PdCuKS3 [C2/m]; r²SCAN; density: 3.11 g/cm³; energy above competing phases: 73 meV/atom; cohesive energy: 3.54 eV/atom
Tc2Si [I4/mmm]; r²SCAN; density: 9.41 g/cm³; energy above competing phases: -59 meV/atom; cohesive energy: 6.16 eV/atom; states at Fermi level: 0.46 per eV per atom